| Crystal | Space group | Case | Method | Result |
|---|---|---|---|---|
| Cs₂NaVI₆ | P-3m1, No. 164 | neutral interstitial Ar atom, supercell size: 30 atoms | HSE | net magnetic moment of the simulation cell (spin only) 6 μB; highest spin moment of any atom 2.051 μB |
| Sc₄Ir₂Rh | R-3m, No. 166 | (0001) surface plane, d_slab = 14.6 Å | optB88-vdW | D(E) averaged from about 0.2 eV below to about 0.2 eV above E_F 0.522 states/eV per atom |